At the HSE level, LaPb in #141 shows a calculated E_g of 0.00 eV.
At the HSE06+D3 level, oxygen (O) in #136 (P = 2 GPa) shows a calculated E_g of 3.40 eV.